Simulation summary

r2SCAN on r2SCAN+rVV10 geometries gives one NH3 molecule in GeSe2 (amorphous) (at one cell's bottleneck, in a ring of 10 Ge and 10 Se atoms, centred 2.37 Å from the nearest atom of the undisturbed glass, closest contact N to Se 2.65 Å) (remark: not checked against measurements; a learned potential made the glass; the top is approximate, as no saddle converged) a permeation barrier (highest point on the lowest-barrier path through the glass, relative to the free gas) of 0.23 eV and an energy barrier for diffusion along the easiest path through the glass (highest point minus lowest-energy site) of 0.53 eV. rev-vdW-DF2 on r2SCAN+rVV10 geometries predicts that one Ar atom in SnO2 (amorphous) (at one cell's bottleneck, in a ring of 5 Sn and 5 O atoms, centred 1.59 Å from the nearest atom of the undisturbed glass, closest contact Ar to O 2.43 Å) (remark: not checked against measurements; a learned potential made the glass; bonds of the glass change; a lower path may be missing) has a permeation barrier (highest point on the lowest-barrier path through the glass, relative to the free gas) of 5.16 eV and an energy barrier for diffusion along the easiest path through the glass (highest point minus lowest-energy site) of 2.92 eV. rev-vdW-DF2 on r2SCAN+rVV10 geometries predicts that one H2 molecule in ZrSiO4 (amorphous) (at one cell's bottleneck, in a ring of 5 Zr, 2 Si and 7 O atoms, centred 1.37 Å from the nearest atom of the undisturbed glass, closest contact H to O 1.92 Å) (remark: not checked against measurements; a learned potential made the glass; bonds of the glass change) has a permeation barrier (highest point on the lowest-barrier path through the glass, relative to the free gas) of 0.96 eV and an energy barrier for diffusion along the easiest path through the glass (highest point minus lowest-energy site) of 1.09 eV. r2SCAN+rVV10 predicts that one N2 molecule in Zr2Al2O7 (amorphous) (at one cell's bottleneck, in a ring of 3 Al, 2 Zr and 5 O atoms, centred 0.52 Å from the nearest atom of the undisturbed glass, closest contact N to O 2.16 Å) (remark: not checked against measurements; a learned potential made the glass; bonds of the glass change; for the intact gas, which may also react with the glass) has a permeation barrier (highest point on the lowest-barrier path through the glass, relative to the free gas) of 4.21 eV, an energy barrier for diffusion along the easiest path through the glass (highest point minus lowest-energy site) of 3.33 eV and a ΔE_ZPE for the barrier to permeation of 0.07 eV. r2SCAN+rVV10 predicts that one H2O molecule in MgSiO3 (amorphous) (at one cell's bottleneck, in a ring of 1 Mg, 4 Si and 5 O atoms, centred 1.8 Å from the nearest atom of the undisturbed glass, closest contact H to O 1.57 Å) (remark: not checked against measurements; a learned potential made the glass; bonds of the glass change; for the intact gas, which may also react with the glass; a lower path may be missing) has a permeation barrier (highest point on the lowest-barrier path through the glass, relative to the free gas) of 1.47 eV, an energy barrier for diffusion along the easiest path through the glass (highest point minus lowest-energy site) of 2.87 eV and a ΔE_ZPE for the barrier to permeation of 0.15 eV. r2SCAN on r2SCAN+rVV10 geometries predicts that one CO2 molecule in amorphous As2Se3 (at one cell's bottleneck, centred 1.62 Å from the nearest atom of the undisturbed glass, closest contact O to Se 3.04 Å) (remark: not checked against measurements; a learned potential made the glass) has a permeation barrier (highest point on the lowest-barrier path through the glass, relative to the free gas) of 0.70 eV and an energy barrier for diffusion along the easiest path through the glass (highest point minus lowest-energy site) of 0.79 eV. r2SCAN+rVV10 gives one CO molecule in TiSi2O6 (amorphous) (at one cell's bottleneck, in a ring of 2 Ti, 4 Si and 6 O atoms, centred 1.91 Å from the nearest atom of the undisturbed glass, closest contact O to O 2.55 Å) (remark: not checked against measurements; a learned potential made the glass) a permeation barrier (highest point on the lowest-barrier path through the glass, relative to the free gas) of 0.92 eV and a ΔE_ZPE for the barrier to permeation of 0.06 eV. r2SCAN on r2SCAN+rVV10 geometries gives one Ar atom in WO3 (amorphous) (one amorphous cell, at the diffusion path's bottleneck, nearest atom 2.92 Å from its center in the gas-free matrix, minimum penetrant–matrix distance Ar–O 2.99 Å) (remark: not checked against measurements; a learned potential made the glass; its cells are open ones, with large voids) a permeation barrier (highest point on the lowest-barrier path through the glass, relative to the free gas) of 0.07 eV and an energy barrier for diffusion along the easiest path through the glass (highest point minus lowest-energy site) of 0.14 eV.